Compound, Case, Theory, Remark, Result
amorphous InGaZnO4 of low density (5.53 g/cm³), "Ga atom (bonded to 5 O; 3.24 Å from the defect) at an O vacancy (charge 0; the missing O was bonded to 3 In and 1 Ga; nearest metals In at 1.5 Å, Ga at 1.8 Å, In at 2.6 Å, In at 2.7 Å and Ga at 3.2 Å)", LAK on r2SCAN geometries, such values missed their lab check; a learned potential made the glass; includes a lasting rearrangement of the glass, ⁷¹Ga quadrupole coupling C_Q (eQV_zz/h) 13.3 MHz
H interstitial close to the Si(001)/Si2N2O interface, "site in a-Si2N2O at 4.5 Å from interface no. 2, bound to 1 N in the +1 state and to 2 Si in the -1 state", HSE, one site in one model; its depth differs with its charge; this method missed its lab check, "spacing of the (q/q−1) and (q+1/q) charge transition levels, U_eff = ε(q/q−1) − ε(q+1/q), at q = 0 -4.15 eV"